{"compound": "α-cristobalite SiO2(101) with 4.9 F per nm²", "system": "etch step (*O)2SiF2 + H2O(g) → (*O)SiF2(OH) + *OH (H2O breaking the Si-O back bond; once the site has reacted with 1 HF), 1.63 nm² cell", "method": "HSE06-D3(BJ)//r2SCAN+rVV10", "remark": "r2SCAN+rVV10 missed its lab check on barriers; a lower path may exist", "activation energy E_a with respect to the adsorbed reactant state [eV]": 1.18, "transition state energy E_TS referenced to the free reactants [eV]": 0.95, "reverse barrier height [eV]": 0.92, "overall barrier height (largest energy of any state relative to any preceding state) [eV]": 1.18}
{"compound": "amorphous Si3N4 with 4.3 NH2 and 4.3 NH per nm²", "system": "reaction N-H* + HfCp(OMe)3 → N-Hf(OMe)3* + CpH (HfCp(OMe)3 = (cyclopentadienyl)trimethoxohafnium), 1.16 nm² cell", "method": "optB88-vdW//r2SCAN+rVV10", "remark": "r2SCAN+rVV10 missed its lab check on barriers; its edge-sharing tetrahedra may be unusually reactive; one patch of a glass that a learned potential made; the slab has a lower form", "reaction barrier from the adsorbed state [eV]": 1.14, "ΔE_TS (vs. separated reactants) [eV]": -0.17}
{"compound": "H/Si(001)-(2×1), H-covered everywhere but the reaction site", "system": "reaction SiH2Cl2(g) → SiHCl2* + H* (dissociative adsorption) at the two atoms of one dimer (bare Si and bare Si), cell cross-section 2.36 nm² parallel to the surface", "method": "HSE06-D3(BJ)//r2SCAN+rVV10 with a ωB97M-V cluster correction", "remark": "r2SCAN+rVV10 missed its lab check on barriers", "energy barrier measured from the adsorbed state [eV]": 0.17, "relative energy of the transition state (zero = separated reactants) [eV]": -0.23, "activation energy of the reverse reaction [eV]": 2.31, "energetic span δE, max(E_j − E_i) with state j after state i [eV]": 0.17}
{"compound": "bare TiSi2(001) in the C54 phase", "system": "reaction Mo(C6H6)2 → C12H11Mo* + H* (by C-H scission), cell footprint 1.57 nm²", "method": "optB88-vdW//r2SCAN+rVV10", "remark": "r2SCAN+rVV10 missed its lab check on barriers; a lower, reacted state exists; the saddle may be that of another motion; the slab has a lower form", "reaction barrier from the adsorbed state [eV]": 1.44}
{"compound": "La2O3(0001) (hexagonal, hydroxylated, 10.0 OH/nm²)", "system": "reaction HfCl4 → HfCl3* + Cl*, cell footprint 1.20 nm²", "method": "ωB97M-V//r2SCAN+rVV10", "remark": "r2SCAN+rVV10 missed its lab check on barriers; includes a rearrangement of the surface; other bonds change too; the slab has a lower form; the surface has many forms, and lower ones may exist", "reaction barrier from the adsorbed state [eV]": 0.75}
{"compound": "α-AlF3(01-12) with one added AlF3 unit", "system": "ligand transfer F* + SiCl4 → Cl* + SiFCl3, which hands Cl to the added Al atom (originally bonded to 5 F; already with 1 Cl in place of as many F), 1.92 nm² cell", "method": "ωB97M-V//r2SCAN+rVV10", "remark": "r2SCAN+rVV10 missed its lab check on barriers; a lower path may exist; the barrier may be largely the molecule's release from another site", "energy barrier from the adsorbed state [eV]": 1.14, "apparent activation barrier relative to the separated reactants [eV]": 0.51, "E_a,rev (from the adsorbed products) [eV]": 1.55, "max_(i<j) (E_j − E_i) along the reaction path, including desorption [eV]": 1.14}
{"compound": "amorphous Ta2O5 with 4.7 OH per nm²", "system": "reaction O-H* + Ti(OiPr)4 → O-Ti(OiPr)3* + iPrOH (first ligand exchange), 1.27 nm² cell", "method": "r2SCAN+rVV10", "remark": "this method missed its lab check on barriers; one patch of a glass that a learned potential made", "energy barrier measured from the adsorbed state [eV]": 0.71, "relative energy of the transition state (zero = separated reactants) [eV]": -1.61, "activation energy of the reverse reaction starting from the adsorbed products [eV]": 0.44, "ΔE‡_overall, largest rise from any state to a subsequent one, desorption step included [eV]": 1.25}
{"compound": "amorphous Al2O3 with 7.2 OH per nm²", "system": "reaction OH* + FC6H4NH2 → C6H5FN* + H2O, 1.11 nm² cell", "method": "HSE06-D3(BJ)//r2SCAN+rVV10", "remark": "r2SCAN+rVV10 missed its lab check on barriers; one patch of a glass that a learned potential made; the slab has a lower form", "reaction barrier from the adsorbed state [eV]": 1.57, "ΔE_TS (vs. separated reactants) [eV]": 0.08}
{"compound": "Ru(0001), with a quarter layer of O in hcp hollows (2×2)", "system": "etch step *Ru + *OH + HF(g) → *Ru-F + H2O(g) (HF turning OH into H2O; once the site has reacted with 1 HF), simulation cell with a 1.01 nm² cross-section parallel to the surface", "method": "r2SCAN+rVV10", "remark": "not checked against measurements; no saddle was found; the barrier from the intact adsorbed state is unknown", "activation barrier relative to the initial state [eV]": 0.00}
{"compound": "bare Rh(111) surface", "system": "reaction Co(C5H5)(CO)* → Co(C5H5)* + CO* (further dissociation; following CoCp(CO)2 → Co(C5H5)(CO)* + CO*; the grafted Co is bonded to three Rh of the surface), cell cross-section 0.99 nm² parallel to the surface", "method": "rev-vdW-DF2//r2SCAN+rVV10", "remark": "not checked against measurements; its electronic state is in doubt; r2SCAN+rVV10's magnetism here may be an artefact", "reaction barrier [eV]": 0.26, "activation energy of the reverse reaction [eV]": 0.37}
{"compound": "pristine anatase TiO2(101)", "system": "etch step *TiF + HF(g) → *TiF-F + H (on 1 O) (HF splitting its H-F bond; once the site has reacted with 1 HF), simulation cell with a 1.16 nm² cross-section parallel to the surface", "method": "r2SCAN+rVV10", "remark": "not checked against measurements", "energy barrier from the adsorbed state [eV]": 1.03, "apparent activation barrier relative to the separated reactants [eV]": 0.20, "activation energy of the reverse reaction [eV]": 0.08}
{"compound": "TiN(100) (clean surface)", "system": "reaction [C2H5O]* + Ru(PhEt)(Et-chd) → [C2H5O]Ru(PhEt)* + Et-chd (Ru(PhEt)(Et-chd) = (1-ethyl-1,4-cyclohexadiene)(ethylbenzene)ruthenium) at a full inhibitor layer of ethanol (bound by EtOH → C2H5O* + ½ H2; 6.7 per nm²), cell footprint 1.78 nm²", "method": "r2SCAN+rVV10", "remark": "not checked against measurements; from a constrained structure, not a true saddle; its electronic state is in doubt", "reaction barrier from the adsorbed state [eV]": 5.89}